DFT results

compound  space group  case  theory  remark  result
CaNbF₇  P2₁/m  valence-band holes  HSE06+SOC  -  Seebeck coefficient (1e+18 cm⁻³ doping, 300 K) 697 uV/K; Seebeck coefficient (1e+19 cm⁻³ doping, 300 K) 498 uV/K; Seebeck coefficient (1e+20 cm⁻³ doping, 300 K) 303 uV/K; Seebeck coefficient (1e+21 cm⁻³ doping, 300 K) 125 uV/K
HgCd3S4  Pmn21  holes  r²SCAN+SOC  -  Seebeck coefficient (1e+18 cm⁻³ doping, 300 K) 570 uV/K; Seebeck coefficient (1e+19 cm⁻³ doping, 300 K) 373 uV/K; Seebeck coefficient (1e+20 cm⁻³ doping, 300 K) 190 uV/K; Seebeck coefficient (1e+21 cm⁻³ doping, 300 K) 65 uV/K
Pt3Sb  I4/mmm  holes  r²SCAN+SOC  The undoped crystal's own electrons and holes change the coefficient by 10 μV/K or more up to 10²¹ per cm³ at 300 K, up to 10²¹ at 600 K and up to 10²¹ at 900 K, and the second set's often at heavier doping and lower temperature too. Those values, of which some even have their sign reversed, hang on the overlap, and on giving electrons and holes the same relaxation time. HSE06 gives these bands no gap  Seebeck coefficient (1e+18 cm⁻³ doping, 300 K) -7 uV/K; Seebeck coefficient (1e+19 cm⁻³ doping, 300 K) -7 uV/K; Seebeck coefficient (1e+20 cm⁻³ doping, 300 K) -7 uV/K; Seebeck coefficient (1e+21 cm⁻³ doping, 300 K) -6 uV/K
BaZnOTe  P6₃mc  conduction-band electrons  HSE06+SOC  -  Seebeck coefficient (1e+18 cm⁻³ doping, 300 K) -334 uV/K; Seebeck coefficient (1e+19 cm⁻³ doping, 300 K) -168 uV/K; Seebeck coefficient (1e+20 cm⁻³ doping, 300 K) -70 uV/K; Seebeck coefficient (1e+21 cm⁻³ doping, 300 K) -38 uV/K
HgAs₂  P-3m1  valence-band holes  r²SCAN+SOC  The undoped crystal's own electrons and holes change the coefficient by 10 μV/K or more up to 10¹⁸ per cm³ at 300 K, up to 10¹⁹ at 600 K and up to 10²⁰ at 900 K, and the second set's often at heavier doping and lower temperature too. Those values, of which some even have their sign reversed, hang on the gap, and on giving electrons and holes the same relaxation time. r2SCAN usually makes a gap too narrow. HSE06 gives these bands a gap of 0.26 eV  Seebeck coefficient (1e+18 cm⁻³ doping, 300 K) 248 uV/K; Seebeck coefficient (1e+19 cm⁻³ doping, 300 K) 257 uV/K; Seebeck coefficient (1e+20 cm⁻³ doping, 300 K) 95 uV/K; Seebeck coefficient (1e+21 cm⁻³ doping, 300 K) 19 uV/K
KAuSe  Cmcm  holes  r²SCAN+SOC  -  Seebeck coefficient (1e+18 cm⁻³ doping, 300 K) 496 uV/K; Seebeck coefficient (1e+19 cm⁻³ doping, 300 K) 302 uV/K; Seebeck coefficient (1e+20 cm⁻³ doping, 300 K) 137 uV/K; Seebeck coefficient (1e+21 cm⁻³ doping, 300 K) 74 uV/K
layered LiCoO2  R-3m  electrons  r²SCAN+U+SOC  -  Seebeck coefficient (1e+18 cm⁻³ doping, 300 K) -727 uV/K; Seebeck coefficient (1e+19 cm⁻³ doping, 300 K) -529 uV/K; Seebeck coefficient (1e+20 cm⁻³ doping, 300 K) -333 uV/K; Seebeck coefficient (1e+21 cm⁻³ doping, 300 K) -153 uV/K
zinc-blende MgSe  F-43m  valence-band holes  r²SCAN+SOC  -  Seebeck coefficient (1e+18 cm⁻³ doping, 300 K) 607 uV/K; Seebeck coefficient (1e+19 cm⁻³ doping, 300 K) 410 uV/K; Seebeck coefficient (1e+20 cm⁻³ doping, 300 K) 221 uV/K; Seebeck coefficient (1e+21 cm⁻³ doping, 300 K) 84 uV/K
TaO₂F  Imma  conduction-band electrons  HSE06+SOC  -  Seebeck coefficient (1e+18 cm⁻³ doping, 300 K) -468 uV/K; Seebeck coefficient (1e+19 cm⁻³ doping, 300 K) -279 uV/K; Seebeck coefficient (1e+20 cm⁻³ doping, 300 K) -142 uV/K; Seebeck coefficient (1e+21 cm⁻³ doping, 300 K) -67 uV/K
TiTa(PO₄)₃  R3c  conduction-band electrons  r²SCAN+SOC  The electrons are so heavy that they may hop rather than move in bands, which the calculation assumes  Seebeck coefficient (1e+18 cm⁻³ doping, 300 K) -760 uV/K; Seebeck coefficient (1e+19 cm⁻³ doping, 300 K) -562 uV/K; Seebeck coefficient (1e+20 cm⁻³ doping, 300 K) -363 uV/K; Seebeck coefficient (1e+21 cm⁻³ doping, 300 K) -161 uV/K
huntite-type TmAl₃(BO₃)₄  -  conduction-band electrons  r²SCAN+SOC  -  Seebeck coefficient (1e+18 cm⁻³ doping, 300 K) -695 uV/K; Seebeck coefficient (1e+19 cm⁻³ doping, 300 K) -497 uV/K; Seebeck coefficient (1e+20 cm⁻³ doping, 300 K) -301 uV/K; Seebeck coefficient (1e+21 cm⁻³ doping, 300 K) -120 uV/K
AuSbO₃  C2/m  valence-band holes  HSE06+SOC  -  Seebeck coefficient (1e+18 cm⁻³ doping, 300 K) 490 uV/K; Seebeck coefficient (1e+19 cm⁻³ doping, 300 K) 294 uV/K; Seebeck coefficient (1e+20 cm⁻³ doping, 300 K) 122 uV/K; Seebeck coefficient (1e+21 cm⁻³ doping, 300 K) 33 uV/K
CdAl₄O₇  C2/c  conduction-band electrons  HSE06+SOC  -  Seebeck coefficient (1e+18 cm⁻³ doping, 300 K) -381 uV/K; Seebeck coefficient (1e+19 cm⁻³ doping, 300 K) -192 uV/K; Seebeck coefficient (1e+20 cm⁻³ doping, 300 K) -59 uV/K
YTiO₃F  C2/m  conduction-band electrons  r²SCAN+SOC  The electrons are so heavy that they may hop rather than move in bands, which the calculation assumes  Seebeck coefficient (1e+18 cm⁻³ doping, 300 K) -746 uV/K; Seebeck coefficient (1e+19 cm⁻³ doping, 300 K) -547 uV/K; Seebeck coefficient (1e+20 cm⁻³ doping, 300 K) -348 uV/K; Seebeck coefficient (1e+21 cm⁻³ doping, 300 K) -143 uV/K
CaAsO₃  P-1  valence-band holes  HSE06+SOC  -  Seebeck coefficient (1e+18 cm⁻³ doping, 300 K) 702 uV/K; Seebeck coefficient (1e+19 cm⁻³ doping, 300 K) 504 uV/K; Seebeck coefficient (1e+20 cm⁻³ doping, 300 K) 306 uV/K; Seebeck coefficient (1e+21 cm⁻³ doping, 300 K) 112 uV/K
antiperovskite Dy₃AlC  -  valence-band holes  r²SCAN+SOC  The undoped crystal's own electrons and holes change the coefficient by 10 μV/K or more up to 10²⁰ per cm³ at 300 K, up to 10²¹ at 600 K and up to 10²¹ at 900 K, and the second set's often at heavier doping and lower temperature too. Those values, of which some even have their sign reversed, hang on the overlap, and on giving electrons and holes the same relaxation time. r2SCAN can close a real gap. In the DFT code and without spin-orbit coupling, HSE06 gives these bands no gap  Seebeck coefficient (1e+18 cm⁻³ doping, 300 K) -29 uV/K; Seebeck coefficient (1e+19 cm⁻³ doping, 300 K) -26 uV/K; Seebeck coefficient (1e+20 cm⁻³ doping, 300 K) 10 uV/K; Seebeck coefficient (1e+21 cm⁻³ doping, 300 K) 55 uV/K
NbSb₂  C2/m  conduction-band electrons  HSE06+SOC  -  Seebeck coefficient (1e+18 cm⁻³ doping, 300 K) -13 uV/K; Seebeck coefficient (1e+19 cm⁻³ doping, 300 K) -16 uV/K; Seebeck coefficient (1e+20 cm⁻³ doping, 300 K) -44 uV/K; Seebeck coefficient (1e+21 cm⁻³ doping, 300 K) -25 uV/K
Hf₂Ni₂GaBi  I-42d  conduction-band electrons  r²SCAN+SOC  The undoped crystal's own electrons and holes change the coefficient by 10 μV/K or more up to 10¹⁹ per cm³ at 600 K and up to 10²⁰ at 900 K, and the second set's often at heavier doping and lower temperature too. Those values hang on the gap, and on giving electrons and holes the same relaxation time. HSE06 gives these bands a gap of 0.42 eV  Seebeck coefficient (1e+18 cm⁻³ doping, 300 K) -501 uV/K; Seebeck coefficient (1e+19 cm⁻³ doping, 300 K) -310 uV/K; Seebeck coefficient (1e+20 cm⁻³ doping, 300 K) -158 uV/K; Seebeck coefficient (1e+21 cm⁻³ doping, 300 K) -46 uV/K
Sc₂S₃  Fddd  conduction-band electrons  HSE06+SOC  -  Seebeck coefficient (1e+18 cm⁻³ doping, 300 K) -512 uV/K; Seebeck coefficient (1e+19 cm⁻³ doping, 300 K) -316 uV/K; Seebeck coefficient (1e+20 cm⁻³ doping, 300 K) -142 uV/K; Seebeck coefficient (1e+21 cm⁻³ doping, 300 K) -32 uV/K
rock-salt YN  -  valence-band holes  HSE06+SOC  -  Seebeck coefficient (1e+18 cm⁻³ doping, 300 K) 494 uV/K; Seebeck coefficient (1e+19 cm⁻³ doping, 300 K) 300 uV/K; Seebeck coefficient (1e+20 cm⁻³ doping, 300 K) 139 uV/K; Seebeck coefficient (1e+21 cm⁻³ doping, 300 K) 42 uV/K
Cd₃ZnTe₄  I-42m  valence-band holes  r²SCAN+SOC  -  Seebeck coefficient (1e+18 cm⁻³ doping, 300 K) 467 uV/K; Seebeck coefficient (1e+19 cm⁻³ doping, 300 K) 273 uV/K; Seebeck coefficient (1e+20 cm⁻³ doping, 300 K) 108 uV/K; Seebeck coefficient (1e+21 cm⁻³ doping, 300 K) 31 uV/K
Ba₃P₁₄  P2₁/c  valence-band holes  r²SCAN+SOC  -  Seebeck coefficient (1e+18 cm⁻³ doping, 300 K) 620 uV/K; Seebeck coefficient (1e+19 cm⁻³ doping, 300 K) 423 uV/K; Seebeck coefficient (1e+20 cm⁻³ doping, 300 K) 235 uV/K; Seebeck coefficient (1e+21 cm⁻³ doping, 300 K) 77 uV/K
GaSnSbO₆  P-31c  conduction-band electrons  r²SCAN+SOC  -  Seebeck coefficient (1e+18 cm⁻³ doping, 300 K) -299 uV/K; Seebeck coefficient (1e+19 cm⁻³ doping, 300 K) -125 uV/K; Seebeck coefficient (1e+20 cm⁻³ doping, 300 K) -32 uV/K
Ca2Ti3O8  C2/m  holes  r²SCAN+SOC  -  Seebeck coefficient (1e+18 cm⁻³ doping, 300 K) 725 uV/K; Seebeck coefficient (1e+19 cm⁻³ doping, 300 K) 527 uV/K; Seebeck coefficient (1e+20 cm⁻³ doping, 300 K) 331 uV/K; Seebeck coefficient (1e+21 cm⁻³ doping, 300 K) 148 uV/K